First-principles data

vapor-phase ligand metathesis of Sn(CH₃)₄ with Zn(C₂H₅)₂ giving Sn(C₂H₅)(CH₃)₃ and Zn(C₂H₅)(CH₃) by ωB97X-D3(BJ) => activation entropy at 298 K and 1 bar relative to the separated reactants on the singlet surface -189.9 J/(mol K), ZPE correction to the singlet barrier height measured from the isolated reactants 3.3 kJ/mol